Task: estimate the RPBE on r2SCAN+rVV10 geometries result for the short-circuited Mo(110)/Pca2_1-Hf0.5Zr0.5O2(001)/Mo(110) heterostructure (8 cation planes thick, ordered alloy, bcc Mo strained to fit the film, abrupt single-domain model, polarization counted from cubic fluorite, with Zr in place of all the outermost cations at its top interface, polarized toward the top interface) (remark: not checked against measurements).
Answer: out-of-plane electric field E_z inside the film (negative if antiparallel to P) 2.9 MV/cm

Task: estimate the rev-vdW-DF2 result for the band of the bend of SiH bonded to Ge and two Si (mixed with the bend of SiH bonded to three Si; 3 modes per cell) beside the reacting site before the step SiH2Cl2(g) → SiHCl2* + H* (at two bonded surface atoms (bare Ge and bare Ge)) on otherwise H-covered Si(110) (1.3 nm² cell) (remark: not checked against measurements).
Answer: infrared intensity per cell for polarization perpendicular to the surface 2.6 km/mol

Task: estimate the DFT-HSE06 result for interstitial Si in Mg3CdTe4 (space group P-43m) (an ordered alloy) (remark: a lower state may be missing; a charge may not be stable; this method missed its lab check on levels).
Answer: PL FWHM (300 K, hole capture, initial charge 0) 0.37 eV

Task: estimate the r2SCAN+rVV10 result for an O vacancy near the interface of orthorhombic Hf0.5Zr0.5O2(100) on amorphous Al2O3 (5.9 Å into the orthorhombic Hf0.5Zr0.5O2 from interface 1, total charge 0, reaction: among the atoms of the O vacancy + H2, a step that breaks Zr-H and Hf-H and forms Hf-H) (remark: one path at one site in one model; a more direct path may be much lower; a doubtful saddle; no saddle lies above both ends; not checked against measurements).
Answer: apparent reaction barrier measured from the isolated neutral site and gaseous H2 -0.46 eV

Q: What does rev-vdW-DF2//r2SCAN+rVV10 give for a neutral Sb atom on N's site in clean AlN(000-1)-(2×2) with Al adatoms (1.00 nm² cell) (remark: r2SCAN+rVV10 missed its lab check; includes a rearrangement of the surface)?
A: The E_seg from atomic layer 5 to a surface-layer site carrying an adatom (negative if favourable) is -5.84 eV, the E_seg from atomic layer 5 to a 3-fold surface-layer site (negative if favourable) is -5.30 eV and the energy of segregation to atomic layer 3 from atomic layer 5 (negative values favor segregation) is -2.63 eV.

Task: estimate the DFT-r2SCAN result for an In atom (bonded to 5 O; 2.94 Å from the defect) at an O vacancy holding two H (charge +2; as one H on metal and a hydroxyl; the missing O was bonded to 1 In, 1 Ga and 1 Zn; nearest metals Zn at 1.9 Å, Ga at 2.1 Å, In at 2.9 Å, Ga at 3.3 Å and Ga at 3.3 Å) in amorphous In-Ga-Zn oxide (In:Ga:Zn = 1:2:1) (remark: not checked against measurements; a learned potential made the glass; without the cell's charged background, about 0.2 eV higher per unit of positive charge; with the core hole its sign may differ).
Answer: In 1s BE shift (initial state only) vs. mean In BE of the defect-free film 0.30 eV and defect-induced initial-state shift in the In 1s binding energy of the same atom 0.20 eV

Task: estimate the r2SCAN+rVV10 result for Hf(NEtMe)4 adsorbed on hydroxylated rutile SnO2(110), with 4.7 terminal OH and 4.7 bridging OH per nm² (coverage 0.58 per nm², intact) (remark: the gap nearly closes, so it's sensitive to the cell and method; at best metastable, as a reacted form is lower in r2SCAN+rVV10).
Answer: shortest interfacial Hf-O bond, adsorbate Hf to substrate O 2.25 Å, closest H···N hydrogen-bonding contact, surface O-H as donor 1.81 Å, largest adsorption-induced change in Hf-N bond length 0.102 Å, largest adsorption-induced change in C-N bond length 0.020 Å and largest adsorption-induced change in C-H bond length -0.011 Å

Q: What does r2SCAN on r2SCAN+rVV10 geometries give for a C atom (bonded to 3 H and N; one of 6 alike) of intact adsorbed As(NMe2)3 on bare Cu(111) (coverage 1.14 per nm²)?
A: The ground-state Bader charge of C is 0.38 e and the range of initial-state C 1s core-level shifts among like atoms (max − min) is 0.29 eV.

Task: estimate the DFT-PBEsol result for the band of the Mo-Cl stretch of Cl bonded to Mo (mixed with the skeletal bend at Hf bonded to N and six O; one mode per cell) at the reacting site after the step N-H* + MoO2Cl2 → N-MoO2Cl* + HCl on monoclinic HfO2(001) surface after amination, with 3.8 bridging NH2 per nm² and 3.8 bridging OH per nm² (1.1 nm² cell) (remark: the product may have lower forms).
Answer: average length of the stretching bonds 2.348 Å

Task: estimate the PBEsol (partly with r2SCAN force constants) + T-matrix and Boltzmann transport result for interstitial Mn in α-Al2O3 (space group R-3c) (charge +3, 2 unpaired electrons, no free-carrier scattering, averaged over directions) (remark: the same calculation in r2SCAN missed its lab check on dopants that give free carriers; the defect's scattering is probably a little low; leaves out scattering by the defect's spin or reorientation).
Answer: defect concentration for a 10% reduction in lattice thermal conductivity at 300 K 2.5e+19 per cm³ and defect concentration for a 50% reduction in lattice thermal conductivity at 300 K 3.9e+20 per cm³

Task: estimate the HISS result for the Fe(Al) defect in rhombohedral lanthanum aluminate (net spin 3 μB at charge +2 and 2 μB at charge +1) (remark: the spin is unsure; this method missed its lab check).
Answer: (2+/+) charge transition level above the VBM 0.90 eV and (2+/+) charge transition level below the CBM 5.26 eV

Task: estimate the rev-vdW-DF2 result for yttrium substituting for tungsten next to one hydrogen adatom in free-standing monolayer 2H-WS2 (remark: the same atoms are lower as another defect; such values missed their lab check).
Answer: (-/2-) charge transition level above the VBM 1.80 eV, (-/2-) charge transition level below the CBM 0.06 eV and charge-state transition energy E(-1/-2) on the absolute vacuum scale -4.13 eV